Simulation summary

underdense amorphous InGaZnO4 of density 5.24 g/cm³, O atom (bonded to 1 In, 1 Ga and 1 Zn; 3.05 Å from the defect) at an O vacancy (charge +2; the missing O was bonded to 2 Ga and 1 Zn; nearest metals Zn at 2.3 Å, Ga at 2.5 Å, Ga at 2.7 Å, In at 3.3 Å and Ga at 3.8 Å) / DFT (r2SCAN) (remark: such values missed their lab check; a learned potential made the glass; includes a lasting rearrangement of the glass) / quadrupole coupling C_Q of ¹⁷O: 5.27 MHz / field-gradient asymmetry η: 0.29
a-Ga-Zn-O (cation ratio Ga:Zn = 1:5), O atom (bonded to 4 Zn; 3.25 Å from the defect) at an O vacancy (charge 0; the missing O was bonded to 4 Zn; nearest metals Zn at 1.6 Å, Zn at 1.7 Å, Zn at 1.7 Å, Zn at 1.9 Å and Zn at 3.7 Å) / HSE06 on r2SCAN geometries (remark: such values missed their lab check; a learned potential made the glass) / quadrupole coupling C_Q of ¹⁷O: 4.82 MHz
amorphous indium gallium zinc oxide with an atomic ratio of In:Ga:Zn = 4:2:3, O atom (bonded to 2 In and 1 Ga at 1.84 to 2.17 Å), quenched sample no. 6, free of defects / HSE06 on r2SCAN geometries (remark: such values missed their lab check; a learned potential made the glass) / quadrupole coupling C_Q of ¹⁷O: -3.80 MHz
amorphous indium gallium zinc oxide with an atomic ratio of In:Ga:Zn = 2:1:2, O atom (bonded to 1 In, 1 Ga and 2 Zn; 2.95 Å from the defect) at an O vacancy holding two H (charge 0; as two H on metals; the missing O was bonded to 2 In, 1 Ga and 1 Zn; nearest metals Zn at 1.9 Å, In at 2.2 Å, Ga at 2.3 Å, In at 2.6 Å and Zn at 3.1 Å) / LAK on r2SCAN geometries (remark: such values missed their lab check; a learned potential made the glass; includes a lasting rearrangement of the glass) / quadrupole coupling C_Q of ¹⁷O: -2.03 MHz
amorphous indium gallium zinc oxide with an atomic ratio of In:Ga:Zn = 1:3:2, O atom (bonded to 1 In and 2 Ga; 2.70 Å from the defect) at interstitial H (charge -1; as H on metal; nearest metals In at 1.8 Å, Ga at 2.7 Å, Ga at 2.7 Å, Zn at 2.8 Å and Zn at 2.9 Å) / LAK on r2SCAN geometries (remark: such values missed their lab check; a learned potential made the glass; usually not the lowest form at this charge) / quadrupole coupling C_Q of ¹⁷O: 5.38 MHz
amorphous indium gallium zinc oxide with an atomic ratio of In:Ga:Zn = 1:1:2, O atom (bonded to 1 In and 3 Zn; 2.43 Å from the defect) at an O vacancy holding one H (charge -1; as H on metal; the missing O was bonded to 2 In and 2 Zn; nearest metals Zn at 1.6 Å, In at 1.9 Å, Zn at 2.3 Å, In at 2.8 Å and Zn at 3.5 Å) / LAK on r2SCAN geometries (remark: such values missed their lab check; a learned potential made the glass; metals trap two of the electrons, and in HSE06 such forms are almost never as stable as charge +1) / quadrupole coupling C_Q of ¹⁷O: -1.10 MHz
amorphous indium gallium zinc oxide with an atomic ratio of In:Ga:Zn = 3:1:1, O atom (bonded to 2 In and 2 Zn; 2.62 Å from the defect) at interstitial H (charge +1; as a hydroxyl; nearest metals In at 2.6 Å, Zn at 2.7 Å, In at 2.7 Å, Ga at 2.7 Å and In at 2.8 Å) / DFT (r2SCAN) (remark: such values missed their lab check; a learned potential made the glass; the sign means little, as η is near 1) / quadrupole coupling C_Q of ¹⁷O: 2.98 MHz / field-gradient asymmetry η: 0.90
Ga2O3 in the amorphous state, O atom (bonded to 3 Ga; 2.71 Å from the defect) at interstitial H (charge -1; as a hydroxyl; nearest metals Ga at 2.4 Å, Ga at 2.4 Å, Ga at 2.8 Å, Ga at 3.2 Å and Ga at 3.4 Å) / DFT (r2SCAN) (remark: such values missed their lab check; a learned potential made the glass; metals trap two of the electrons, and in HSE06 such forms are almost never as stable as charge +1; includes a lasting rearrangement of the glass) / quadrupole coupling C_Q of ¹⁷O: 5.49 MHz / field-gradient asymmetry η: 0.42
a-In-Zn-O (cation ratio In:Zn = 1:2), O atom (bonded to 1 In and 3 Zn at 1.97 to 2.07 Å), quenched sample no. 2, free of defects / HSE06 on r2SCAN geometries (remark: such values missed their lab check; a learned potential made the glass) / quadrupole coupling C_Q of ¹⁷O: -1.35 MHz
a-In-Ga-O (cation ratio In:Ga = 3:1), O atom (bonded to 2 In and 1 Ga; 2.80 Å from the defect) at an O vacancy holding two H (charge 0; as two H on metals; the missing O was bonded to 1 In and 2 Ga; nearest metals Ga at 1.8 Å, In at 2.2 Å, Ga at 2.5 Å, Ga at 2.9 Å and Ga at 3.5 Å) / LAK on r2SCAN geometries (remark: such values missed their lab check; a learned potential made the glass) / quadrupole coupling C_Q of ¹⁷O: 4.14 MHz
a-In-Ga-O (cation ratio In:Ga = 1:1), O atom (bonded to 2 In and 2 Ga; to 1 In and 2 Ga without the defect; 2.60 Å from the defect) at interstitial H (charge +1; as a hydroxyl; nearest metals In at 2.6 Å, Ga at 2.8 Å, In at 2.8 Å, Ga at 3.0 Å and Ga at 3.0 Å) / DFT (r2SCAN) (remark: such values missed their lab check; a learned potential made the glass) / quadrupole coupling C_Q of ¹⁷O: 4.01 MHz / field-gradient asymmetry η: 0.66
amorphous indium gallium zinc oxide with an atomic ratio of In:Ga:Zn = 2:1:1, O atom (bonded to 2 In and 1 Zn at 1.93 to 2.07 Å), quenched sample no. 7, free of defects / r2SCAN with semicore states (remark: such values missed their lab check; a learned potential made the glass) / quadrupole coupling C_Q of ¹⁷O: 4.45 MHz
amorphous In-Zn oxide (In:Zn = 2:1), O atom (bonded to 4 In; 1.73 Å from the defect) at interstitial H (charge -1; as a hydroxyl; nearest metals In at 2.3 Å, Zn at 2.3 Å, In at 2.4 Å, In at 2.5 Å and In at 2.9 Å) / DFT (r2SCAN) (remark: such values missed their lab check; a learned potential made the glass; it may ionize in a larger cell; metals trap two of the electrons, and in HSE06 such forms are almost never as stable as charge +1; includes a lasting rearrangement of the glass) / quadrupole coupling C_Q of ¹⁷O: -1.88 MHz / field-gradient asymmetry η: 0.78
amorphous In-Ga oxide (In:Ga = 1:5), O atom (bonded to 4 Ga at 1.87 to 2.15 Å), defect-free, quenched sample 1 / DFT (r2SCAN) (remark: such values missed their lab check; a learned potential made the glass) / quadrupole coupling C_Q of ¹⁷O: 3.66 MHz / field-gradient asymmetry η: 0.53
amorphous In2O3, O atom (bonded to 4 In; 2.92 Å from the defect) at an O vacancy (charge +2; the missing O was bonded to 4 In; nearest metals In at 2.3 Å, In at 2.5 Å, In at 2.5 Å, In at 2.6 Å and In at 3.1 Å) / DFT (r2SCAN) (remark: such values missed their lab check; a learned potential made the glass) / quadrupole coupling C_Q of ¹⁷O: -2.61 MHz / field-gradient asymmetry η: 0.20
amorphous indium gallium zinc oxide with an atomic ratio of In:Ga:Zn = 1:2:1, O atom (bonded to 4 Zn; to 3 Zn without the defect; 2.32 Å from the defect) at an O vacancy holding two H (charge 0; as two H on metals; the missing O was bonded to 1 In, 2 Ga and 1 Zn; nearest metals Zn at 1.9 Å, Ga at 2.0 Å, In at 2.2 Å, Ga at 3.0 Å and Ga at 3.2 Å) / DFT (r2SCAN) (remark: such values missed their lab check; a learned potential made the glass; includes a lasting rearrangement of the glass) / quadrupole coupling C_Q of ¹⁷O: 2.10 MHz / field-gradient asymmetry η: 0.29